First-principles data

SOGGA run on Heusler AlRu2Nb finished: density of states within about 0.4 eV of the Fermi level = 0.125 states/eV per atom
OFR2 run on TiHfN2 (space group R-3m, No. 166), selenium-on-nitrogen substitution (SeN), 1 in 14 finished: density of states within about 0.4 eV of the Fermi level = 0.417 states/eV per atom
r2SCAN+SOC run on T′-lanthanum cuprate (space group I4/mmm, No. 139), potassium-on-lanthanum substitution (KLa), 1 in 10 finished: density of states within about 0.4 eV of the Fermi level = 0.666 states/eV per atom
DFT (r2SCAN) run on PdSr2Ba (space group Cmcm, No. 63), calcium-on-strontium substitution (CaSr), 1 in 12 finished: density of states within about 0.4 eV of the Fermi level = 0.771 states/eV per atom
DFT-PBEsol run on Sn3Pd4LaBa2 (space group C222, No. 21), cesium-on-barium substitution (CsBa), 1 in 6 finished: density of states within about 0.4 eV of the Fermi level = 0.611 states/eV per atom
r2SCAN+SOC run on Sc3GaO (space group P63/mmc), Al substituting for Ga, 1 in 6 finished: density of states within about 0.4 eV of the Fermi level = 0.772 states/eV per atom
mBEEF run on Pt2Nb3Ta3 (space group R32, No. 155) finished: density of states within about 0.4 eV of the Fermi level = 0.995 states/eV per atom
r2SCAN+SOC run on SnAu4Mg2 (space group C2/m, No. 12), neutral vacancy on the gold sublattice (VAu) (next to 8 Au and 6 Mg), 42-atom cell finished: density of states within about 0.4 eV of the Fermi level = 0.287 states/eV per atom
SCAN run on GeSi4C2 (space group Cm) finished: density of states within about 0.4 eV of the Fermi level = 0.163 states/eV per atom
DFT (LDA) run on Y5SbSe4 (space group C2/m), Cl substituting for Se (site 2 of 2), 1 in 20 finished: density of states within about 0.4 eV of the Fermi level = 0.496 states/eV per atom
SG4 run on Sr2PtPd3Si4 (space group C222), neutral Pd vacancy (4-fold site), 30-atom cell finished: density of states within about 0.4 eV of the Fermi level = 0.479 states/eV per atom
optB86b-vdW run on PdGeTe (space group P213, No. 198), neutral germanium on the palladium site (GePd), 24-atom cell finished: density of states within about 0.4 eV of the Fermi level = 0.369 states/eV per atom
DFT (r2SCAN) run on Ti8V4Pd3Au (space group Cm) finished: density of states within about 0.4 eV of the Fermi level = 0.963 states/eV per atom, energy of mixing from Ti2VAu and Ti2VPd in the Ama2 structure = -1.032 meV/atom
DFT (r2SCAN) run on infinite-layer SrCuO2 (space group P4/mmm), Br substituting for O, 1 in 16 finished: density of states within about 0.4 eV of the Fermi level = 0.171 states/eV per atom
hybrid DFT (HSE06) run on TaHf5C4N2 (space group P-3m1, No. 164), neutral vacancy on the hafnium sublattice (VHf) (site 3 of 3), 36-atom cell finished: density of states within about 0.4 eV of the Fermi level = 0.157 states/eV per atom
HSE03 run on Ru2GeSn (space group P4/mmm, No. 123), neutral ruthenium on the tin site (RuSn), 32-atom cell finished: density of states within about 0.4 eV of the Fermi level = 0.299 states/eV per atom